crystal & system & functional & remark & Franck–Condon level for +1 → +2 above the valence band top of 4H-SiC [eV] & reorganisation energy released in charge state +2 after vertical charge transition from +1 [eV] & ΔQ (+2/+1) [amu^½ Å] \\
\hline
near-interface V_O at the 4H-SiC(11-20)/SiO$_{2}$ interface & 4.9 Å deep in the a-SiO$_{2}$ layer measured from interface 1, bonded to 2 Si & hybrid DFT (HSE06) & one site in one model; a metastable level; not converged with the cell's size; this method missed its lab check; includes rebonding & 0.01 & 2.28 & 18.0 \\